[harmonic transition-state theory on r2SCAN+rVV10//rev-vdW-DF2] H loss from cyclo[CH(O)CH2CH2CHCHCH2CH2CH]* to the surface, giving cyclo[CCH(O)CH2CH2CHCHCH2CH2]* + H*, on Ir(100) (remark: the same calculation in rev-vdW-DF2 missed its lab check on barriers; no saddle was found on the path): lg(k_fwd/s⁻¹) at 200 °C = 13.0, lg(k_fwd/s⁻¹) at 300 °C = 13.1, lg(k_fwd/s⁻¹) at 400 °C = 13.1, log10 of the site-normalized backward rate constant in s⁻¹ at unit coverages, 300 °C = 3.0